Q: What does optB88-vdW give for Ga2Nb3 (P4/mbm, tetragonal)?
A: The density of states within about 0.2 eV of the Fermi energy is 0.424 states/eV per atom.

Q: What does GGA-PBEsol give for AgGa2Hf (P4/mmm, tetragonal) (at the lattice parameters of NbAgGa2) (remark: doubtful)?
A: The ⟨vF⟩ is 7.104 10⁵ m/s.

Q: What does DFT-LDA give for MgOZr3 (Pm-3m, cubic)?
A: The lowest optical phonon frequency at Γ (imaginary shown as negative) is 91.88 cm-1.

Task: estimate the r2SCAN+rVV10 result for CuNiSi2Y (I-4m2, tetragonal).
Answer: volume per atom 15.0 Å³ per atom

Task: estimate the PET-MAD-S 1.6 (machine-learned potential) result for Al4AsSbBi2 (P2/m) (at 1.5 GPa) (remark: without LO-TO splitting).
Answer: maximum zone-center phonon frequency (no LO-TO splitting) 273 cm-1

Q: What does r²SCAN give for Cd2Zn3S4Se (I-4m2)?
A: The enthalpy of formation is -0.89 eV/atom.

Q: What does r²SCAN give for KCuInGaTe4 (I-4)?
A: The calculated lowest direct band-gap energy E_dir is 0.206 eV.

Task: estimate the MACE-MPA-0 (machine-learned potential) result for NbSi2Ta2Zr (Cm, monoclinic).
Answer: volume per atom 17.0 Å³ per atom

Task: estimate the HSE result for Ga3Pt2 (P-3m1).
Answer: enthalpy of formation -0.76 eV/atom

Task: estimate the optPBE-vdW result for Mg3Pt4Zn (I4/mmm).
Answer: density of states within about 0.2 eV of the Fermi energy 0.222 states/eV per atom

Task: estimate the DFT-LDA result for Br8Cd2GeSn (P-1, triclinic).
Answer: calculated bandgap energy 1.86 eV

Task: estimate the HSE result for C3SiTaW (P3m1, trigonal).
Answer: density of states within about 0.2 eV of the Fermi energy 0.250 states/eV per atom, Voigt–Reuss–Hill shear modulus 100.2 GPa, Hill-averaged Young's modulus 263.9 GPa, C11 411.4 GPa, C12 134.9 GPa and C13 154.1 GPa

Task: estimate the GGA-PBEsol result for CdO3Sr2 (Imm2, orthorhombic).
Answer: Debye temperature from elastic wave velocities 403.4 K

Task: estimate the HSE result for AlAs4Ga5N2 (P3m1, trigonal).
Answer: calculated bandgap energy 0.00 eV

Q: What does HSE give for STe3Zn4 (Cm, monoclinic)?
A: The electron band mass is 0.15 m_e.

Task: estimate the r²SCAN result for AlVO4 (Cmcm) (remark: doubtful).
Answer: electron band mass 2.39 m_e

Q: What does BEEF-vdW give for Nb3S2 (I4/mmm)?
A: The enthalpy of formation is -0.77 eV/atom.

Q: What does SevenNet-0 (machine-learned potential) give for AgAlO8Se2 (C2/m, monoclinic) (remark: without LO-TO splitting)?
A: The maximum zone-center phonon frequency (no LO-TO splitting) is 896 cm-1.

Task: estimate the HSE result for CoNiPt (Imm2, orthorhombic).
Answer: volume per atom 13.2 Å³ per atom

Q: What does r²SCAN give for Rb2PN5 (Fmmm)?
A: The highest Γ-point phonon frequency of the simulation cell is 2083 cm-1 and the mixing enthalpy with respect to I4/mcm RbN3 and I4/mcm RbP3 is 85.84 meV per atom.

Q: What does PBEsol+D3(BJ) give for BaO4Sn3 (P-62c, hexagonal)?
A: The directionally averaged hole effective mass (harmonic mean) is 0.798 m_e.

Q: What does DFT-LDA give for Ba2HFI2 (P-4m2) (on the lattice of Ba2HFBr2)?
A: The direction-averaged optical dielectric constant is 4.665, the mean long-wavelength refractive index is 2.160 and the birefringence (ne − no) is 0.000.

Q: What does r2SCAN+D3(BJ) give for Ga2Se3TeTl2 (R3m, rhombohedral) (+1.6% equibiaxial strain in (0001))?
A: The strain energy is 3.656 meV per atom and the half-trace of the in-plane stress tensor (compression negative) is 1.226 GPa.

Task: estimate the HSE result for AgBa2CuMg2 (Imma, orthorhombic).
Answer: density of states within about 0.4 eV of the Fermi energy 0.654 states/eV per atom, highest Γ-point phonon frequency of the simulation cell 213.1 cm-1 and mixing enthalpy with respect to P4/nmm BaMgCu and P4/nmm BaMgAg 4.902 meV per atom